| crystal | space group | functional | ΔHf [eV/atom] |
|---|---|---|---|
| CaZn₂CdO₄ | Pm, No. 6 | DFT-PBEsol | -1.71 |
| Cs3CdCl5 | I4/mcm | DFT-PBEsol | -1.74 |